First-principles data

r2SCAN+rVV10 gives AuSe4Te (#12) an ε″ (interband, 0.5 eV) of 11, an ε″ (interband, 0.75 eV) of 22, an ε″ (interband, 1 eV) of 27, an ε″ (interband, 1.25 eV) of 19, an ε″ (interband, 1.5 eV) of 16 and an ε″ (interband, 2 eV) of 17.
r2SCAN+rVV10 gives Ba2Sc2Si2O (I4/mmm) an ε″ (interband, 3 eV) of 11 and an ε″ (interband, 5 eV) of 6.1.
r²SCAN gives Au2Cu5Zn (#139) an ε″ (interband, 3 eV) of 5.6 and an ε″ (interband, 5 eV) of 5.0.
r²SCAN predicts that As3Ca2Ni4Pd (#115) has an ε″ (interband, 0.5 eV) of 50, an ε″ (interband, 0.75 eV) of 23, an ε″ (interband, 1 eV) of 20, an ε″ (interband, 1.25 eV) of 21, an ε″ (interband, 1.5 eV) of 20 and an ε″ (interband, 2 eV) of 15.